{"compound": "beta-Si3N4", "system": "oxygen–oxygen defect pair (O_{i}–O_{i}), net spin 0 μB at charge 0 and 1 μB at charge -1, in a metastable form at charge 0", "method": "HISS", "remark": "such barriers missed their lab check, and real ones can be far lower", "Marcus-theory energy barrier to electron capture, initial charge 0 [eV]": 2.04, "Marcus activation energy for hole capture by the defect in charge state -1 [eV]": 0.11}
{"compound": "ZB GaAs", "system": "arsenic self-interstitial (As_{i}), net spin 0 μB at charge +1 and 1 μB at charge 0, in a metastable form at charge 0", "method": "DD-r2SCAN", "remark": "one vibration describes it poorly; from an extrapolated curve; such barriers missed their lab check, and real ones can be far lower", "Marcus-theory energy barrier to electron capture, initial charge +1 [eV]": 0.04}
{"compound": "monoclinic HfO2", "system": "hydrogen–silicon defect pair (H_{i}–Si_{Hf}), net spin 1 μB at charge 0 and 0 μB at charge -1", "method": "r2SCAN", "remark": "one charge is never the lowest (negative U); one vibration describes it poorly; from an extrapolated curve; such barriers missed their lab check, and real ones can be far lower", "Marcus-theory energy barrier to electron capture, initial charge 0 [eV]": 0.05}
{"compound": "2H-MoS2", "space_group": "No. 194", "system": "sulfur monovacancy (V_{S}), net spin 0 μB at charge 0 and 1 μB at charge -1", "method": "HISS", "remark": "may be a broken-symmetry spin state; such barriers missed their lab check, and real ones can be far lower", "Marcus-theory energy barrier to electron capture, initial charge 0 [eV]": 0.74, "classical barrier to hole trapping by the defect in charge state -1, from configuration-coordinate curves [eV]": 0.18, "Marcus activation energy for hole capture by the defect in charge state -1 [eV]": 0.25}
{"compound": "beta-Ga2O3", "space_group": "C2/m", "system": "Co on Ga's site, on the Ga site with 6 O neighbours at a mean 2.00 Å, net spin 2 μB at charge 0 and 3 μB at charge -1, in a metastable form at charge 0", "method": "HISS", "remark": "a lower electronic state was found; the host also self-traps holes; such barriers missed their lab check, and real ones can be far lower", "Marcus activation energy for hole capture by the defect in charge state -1 [eV]": 0.24}
{"compound": "zinc-blende GaP", "space_group": "F-43m", "system": "Sb on Ga's site, net spin 0 μB at charge +2 and 1 μB at charge +1", "method": "HISS", "remark": "such barriers missed their lab check, and real ones can be far lower", "Marcus-theory energy barrier to electron capture, initial charge +2 [eV]": 0.63, "classical barrier to hole trapping by the defect in charge state +1, from configuration-coordinate curves [eV]": 0.92, "Marcus activation energy for hole capture by the defect in charge state +1 [eV]": 0.88}
{"compound": "rutile TiO2", "space_group": "No. 136", "system": "gold-for-titanium substitution (Au_{Ti}), net spin 0 μB at charge +1 and 1 μB at charge 0", "method": "r2SCAN", "remark": "one charge is never the lowest (negative U); depends on the cell's size; a lower state was found; such barriers missed their lab check, and real ones can be far lower", "Marcus-theory energy barrier to electron capture, initial charge +1 [eV]": 0.01}
{"compound": "wurtzite AlN", "system": "chromium-for-aluminum substitution (Cr_{Al}), net spin 2 μB at charge +1 and 3 μB at charge 0", "method": "DD-r2SCAN", "remark": "such barriers missed their lab check, and real ones can be far lower", "Marcus-theory energy barrier to electron capture, initial charge +1 [eV]": 2.31, "classical barrier to hole trapping by the defect in charge state 0, from configuration-coordinate curves [eV]": 1.19, "Marcus activation energy for hole capture by the defect in charge state 0 [eV]": 0.87}
{"compound": "4H-SiC", "system": "vacancy–nitrogen defect pair (V_{C}–N_{C}), on the hexagonal site of C and the quasi-cubic site of C, net spin 0 μB at charge +3 and 1 μB at charge +2, in a metastable form at charge +2", "method": "HSE06", "remark": "the pair isn't bound at some charges; such barriers missed their lab check, and real ones can be far lower", "Marcus-theory energy barrier to electron capture, initial charge +3 [eV]": 0.80, "classical barrier to hole trapping by the defect in charge state +2, from configuration-coordinate curves [eV]": 0.12, "Marcus activation energy for hole capture by the defect in charge state +2 [eV]": 0.14}
{"compound": "monoclinic ZrO2", "system": "interstitial nitrogen atom (N_{i}), net spin 1 μB at charge 0 and 0 μB at charge -1, in a metastable form at charge 0", "method": "r2SCAN", "remark": "one charge is never the lowest (negative U); the host also self-traps holes; such barriers missed their lab check, and real ones can be far lower", "Marcus activation energy for hole capture by the defect in charge state -1 [eV]": 0.03}
{"compound": "rocksalt MgO", "system": "magnesium monovacancy (V_{Mg}), net spin 2 μB at charge 0 and 1 μB at charge -1", "method": "HISS", "remark": "the carrier changes its orbital on the way; such barriers missed their lab check, and real ones can be far lower", "Marcus activation energy for hole capture by the defect in charge state -1 [eV]": 0.01}
{"compound": "sphalerite ZnSe", "system": "zinc monovacancy (V_{Zn}), net spin 1 μB at charge -1 and 0 μB at charge -2", "method": "HSE06", "remark": "from an extrapolated curve; such barriers missed their lab check, and real ones can be far lower", "Marcus-theory energy barrier to electron capture, initial charge -1 [eV]": 2.10, "Marcus activation energy for hole capture by the defect in charge state -2 [eV]": 0.15}
{"compound": "cubic diamond (C)", "system": "vacancy–arsenic defect pair (V_{C}–As_{C}), net spin 2 μB at charge +1 and 1 μB at charge 0", "method": "HISS", "remark": "other motions may carry the capture; such barriers missed their lab check, and real ones can be far lower", "Marcus activation energy for hole capture by the defect in charge state 0 [eV]": 0.58}
{"compound": "Si-I", "system": "nickel–indium defect pair (Ni_{i}–In_{Si}), net spin 0 μB at charge +1 and 1 μB at charge 0", "method": "r2SCAN", "remark": "such barriers missed their lab check, and real ones can be far lower", "Marcus-theory energy barrier to electron capture, initial charge +1 [eV]": 2.32, "classical barrier to hole trapping by the defect in charge state 0, from configuration-coordinate curves [eV]": 0.00, "Marcus activation energy for hole capture by the defect in charge state 0 [eV]": 0.00}
{"compound": "InGaZnO4", "space_group": "No. 10", "system": "fluorine–aluminum defect pair (F_{i}–Al_{Ga}), with its cations ordered, net spin 2 μB at charge +1 and 1 μB at charge 0", "method": "HSE06", "remark": "the same atoms are lower as another defect; the carrier changes its orbital on the way; from an extrapolated curve; such barriers missed their lab check, and real ones can be far lower", "Marcus-theory energy barrier to electron capture, initial charge +1 [eV]": 0.33, "classical barrier to hole trapping by the defect in charge state 0, from configuration-coordinate curves [eV]": 0.13, "Marcus activation energy for hole capture by the defect in charge state 0 [eV]": 0.14}
{"compound": "α-quartz SiO2", "system": "magnesium–fluorine defect pair (Mg_{Si}–F_{O}), net spin 0 μB at charge +1 and 1 μB at charge 0", "method": "DD-r2SCAN", "remark": "it has rearranged away from the named sites; a lower electronic state was found; one vibration describes it poorly; such barriers missed their lab check, and real ones can be far lower", "Marcus-theory energy barrier to electron capture, initial charge +1 [eV]": 0.46, "classical barrier to hole trapping by the defect in charge state 0, from configuration-coordinate curves [eV]": 1.03, "Marcus activation energy for hole capture by the defect in charge state 0 [eV]": 0.33}
{"compound": "rhombohedral LaAlO3", "space_group": "R-3c", "system": "vacancy of La, net spin 1 μB at charge -2 and 0 μB at charge -3", "method": "HISS", "remark": "from an extrapolated curve; such barriers missed their lab check, and real ones can be far lower", "Marcus-theory energy barrier to electron capture, initial charge -2 [eV]": 2.02, "classical barrier to hole trapping by the defect in charge state -3, from configuration-coordinate curves [eV]": 0.00, "Marcus activation energy for hole capture by the defect in charge state -3 [eV]": 0.01}
{"compound": "HfZrO4", "space_group": "Pc", "system": "S on O's site, on the O site with 2 Hf + 2 Zr neighbours at a mean 2.19 Å, net spin 1 μB at charge +5 and 0 μB at charge +4, in a metastable form at charge +5", "method": "r2SCAN", "remark": "it has rearranged away from the named sites; one charge is never the lowest (negative U); an unsure charge correction; one charge would lose its carrier to a band; a lower structure may be missing; the host also self-traps holes; from an extrapolated curve; such barriers missed their lab check, and real ones can be far lower", "Marcus activation energy for hole capture by the defect in charge state +4 [eV]": 0.49}
{"compound": "alpha-GaN", "system": "vacancy–aluminum defect pair (V_{Ga}–Al_{Ga}), net spin 2 μB at charge -1 and 1 μB at charge -2", "method": "HSE06", "remark": "the carrier changes its orbital on the way; such barriers missed their lab check, and real ones can be far lower", "Marcus-theory energy barrier to electron capture, initial charge -1 [eV]": 0.33, "Marcus activation energy for hole capture by the defect in charge state -2 [eV]": 0.70}
{"compound": "alpha-Al2O3", "space_group": "R-3c", "system": "As on O's site, net spin 0 μB at charge +3 and 1 μB at charge +2, in a metastable form at charge +2", "method": "r2SCAN", "remark": "it has rearranged away from the named sites; one charge is never the lowest (negative U); such barriers missed their lab check, and real ones can be far lower", "Marcus-theory energy barrier to electron capture, initial charge +3 [eV]": 0.42, "classical barrier to hole trapping by the defect in charge state +2, from configuration-coordinate curves [eV]": 0.47, "Marcus activation energy for hole capture by the defect in charge state +2 [eV]": 0.40}
{"compound": "BN", "space_group": "F-43m", "system": "vanadium (V, which isn't a vacancy) on B's site, net spin 2 μB at charge 0 and 3 μB at charge -1", "method": "DD-r2SCAN", "remark": "such barriers missed their lab check, and real ones can be far lower", "Marcus-theory energy barrier to electron capture, initial charge 0 [eV]": 0.03}
{"compound": "zincblende CdTe", "space_group": "No. 216", "system": "molybdenum-for-cadmium substitution (Mo_{Cd}), net spin 3 μB at charge +1 and 4 μB at charge 0", "method": "r2SCAN", "remark": "such barriers missed their lab check, and real ones can be far lower", "Marcus-theory energy barrier to electron capture, initial charge +1 [eV]": 0.01, "Marcus activation energy for hole capture by the defect in charge state 0 [eV]": 0.27}
{"compound": "rutile SnO2", "space_group": "No. 136", "system": "nitrogen-for-oxygen substitution (N_{O}), net spin 2 μB at charge +3 and 1 μB at charge +2", "method": "DD-r2SCAN", "remark": "it has rearranged away from the named sites; one charge is never the lowest (negative U); such barriers missed their lab check, and real ones can be far lower", "Marcus-theory energy barrier to electron capture, initial charge +3 [eV]": 0.17, "classical barrier to hole trapping by the defect in charge state +2, from configuration-coordinate curves [eV]": 0.01, "Marcus activation energy for hole capture by the defect in charge state +2 [eV]": 0.02}
{"compound": "rutile GeO2", "space_group": "P42/mnm", "system": "vacancy of Ge, net spin 2 μB at charge -2 and 1 μB at charge -3", "method": "DD-r2SCAN", "remark": "the carrier changes its orbital on the way; such barriers missed their lab check, and real ones can be far lower", "Marcus-theory energy barrier to electron capture, initial charge -2 [eV]": 0.16, "Marcus activation energy for hole capture by the defect in charge state -3 [eV]": 0.18}
{"compound": "zinc-blende InP", "space_group": "F-43m", "system": "Bi on In's site, net spin 0 μB at charge +2 and 1 μB at charge +1", "method": "HISS", "remark": "such barriers missed their lab check, and real ones can be far lower", "Marcus-theory energy barrier to electron capture, initial charge +2 [eV]": 1.13, "classical barrier to hole trapping by the defect in charge state +1, from configuration-coordinate curves [eV]": 0.08, "Marcus activation energy for hole capture by the defect in charge state +1 [eV]": 0.05}
{"compound": "wurtzite BeO", "space_group": "P63mc", "system": "vacancy of O, net spin 0 μB at charge 0 and 1 μB at charge -1", "method": "HSE06", "remark": "one charge is never the lowest (negative U); the carrier changes its orbital on the way; such barriers missed their lab check, and real ones can be far lower", "Marcus-theory energy barrier to electron capture, initial charge 0 [eV]": 0.04}
{"compound": "hexagonal La2O3", "space_group": "P-3m1", "system": "N on O's site, net spin 0 μB at charge +7 and 1 μB at charge +6, in a metastable form at charge +6", "method": "DD-r2SCAN", "remark": "it has rearranged away from the named sites; one charge is never the lowest (negative U); an unsure charge correction; such barriers missed their lab check, and real ones can be far lower", "Marcus-theory energy barrier to electron capture, initial charge +7 [eV]": 0.11}
{"compound": "tetragonal SrTiO3", "system": "silver-for-titanium substitution (Ag_{Ti}), net spin 0 μB at charge +1 and 1 μB at charge 0", "method": "HISS", "remark": "the same atoms are lower as another defect; one charge is never the lowest (negative U); the carrier changes its orbital on the way; depends on the cell's size; may include a distortion of the host itself; such barriers missed their lab check, and real ones can be far lower", "Marcus-theory energy barrier to electron capture, initial charge +1 [eV]": 0.56, "classical barrier to hole trapping by the defect in charge state 0, from configuration-coordinate curves [eV]": 0.00, "Marcus activation energy for hole capture by the defect in charge state 0 [eV]": 0.00}
{"compound": "sinoite (Si2N2O)", "system": "carbon-for-nitrogen substitution (C_{N}), net spin 1 μB at charge 0 and 0 μB at charge -1", "method": "HISS", "remark": "such barriers missed their lab check, and real ones can be far lower", "Marcus-theory energy barrier to electron capture, initial charge 0 [eV]": 2.41, "classical barrier to hole trapping by the defect in charge state -1, from configuration-coordinate curves [eV]": 1.34, "Marcus activation energy for hole capture by the defect in charge state -1 [eV]": 1.24}
{"compound": "cubic Y2O3", "system": "antimony-for-yttrium substitution (Sb_{Y}), on the Y site with 6 O neighbours at a mean 2.28 Å, net spin 0 μB at charge +2 and 1 μB at charge +1", "method": "HSE06", "remark": "one charge is never the lowest (negative U); such barriers missed their lab check, and real ones can be far lower", "Marcus-theory energy barrier to electron capture, initial charge +2 [eV]": 0.05}